{"formula": "gallium monoarsenide", "case": "Cu on the Ga site neighboring B on the Ga site (CuGa–BGa), charge 0, atom: B with 4 As at 2.13 to 2.18 Å, part of the defect", "xc": "HSE06 ΔSCF on r2SCAN geometries", "remark": "such values missed their lab check, which had only other elements; the ground state's spin is unsure; one k-point can split like atoms by about 0.3 eV; less sure, as charge may have moved towards the hole", "core-level B 1s binding-energy shift (relative to B on Ga's site at charge 0) [eV]": -0.21}
{"formula": "(NH2 + H)/Si(100)-(2×1) (one pair per dimer, all NH2 on one side of the row)", "case": "B atom (bonded to 3 F, and to N of the surface) of intact adsorbed BF3, coverage 0.85 per nm²", "xc": "r2SCAN ΔSCF on r2SCAN+rVV10 geometries", "remark": "not checked against measurements", "core-level B 1s binding-energy shift (relative to B bonded to 3 F in gaseous BF3) [eV]": -4.81, "initial-state part of the B 1s shift (relative to B bonded to 3 F in gaseous BF3) [eV]": -1.86, "final-state (screening) part of the B 1s shift (relative to B bonded to 3 F in gaseous BF3) [eV]": -2.95}
{"formula": "4H-carborundum", "case": "B on the Si site neighboring B on the C site (BSi–BC), 4H polytype, charge 0, on the C site with 4 Si at 1.89 Å and the Si site with 4 C at 1.89 to 1.90 Å, atom: B with 3 Si at 1.92 Å, part of the defect", "xc": "HSE06 ΔSCF on r2SCAN geometries", "remark": "such values missed their lab check, which had only other elements", "core-level B 1s binding-energy shift (relative to B on Si's site at charge -1) [eV]": -1.32}
{"formula": "clean AlN(10-10) surface", "case": "B atom (in B2H6; bonded to 3 H, and to N of the surface) of reacted B2H6 (rearranged), coverage 1.08 per nm²", "xc": "r2SCAN ΔSCF on r2SCAN+rVV10 geometries", "remark": "not checked against measurements; other products may be lower", "core-level B 1s binding-energy shift (relative to B bonded to 4 H and B in gaseous B2H6) [eV]": -1.91, "initial-state part of the B 1s shift (relative to B bonded to 4 H and B in gaseous B2H6) [eV]": 0.13, "final-state (screening) part of the B 1s shift (relative to B bonded to 4 H and B in gaseous B2H6) [eV]": -2.04}
{"formula": "bare Mo(110)", "case": "B atom (in B2H5; bonded to 4 H and B) of the adsorbed product of the step B2H6 → H* + B2H5* (B2H6 dissociates at its B-H bond), coverage 0.89 per nm²", "xc": "RPBE ΔSCF on r2SCAN+rVV10 geometries", "remark": "not checked against measurements; the product may have lower forms", "core-level B 1s binding-energy shift (relative to B bonded to 4 H and B in gaseous B2H6, after adding the adsorbate-free surface's work function) [eV]": -3.75}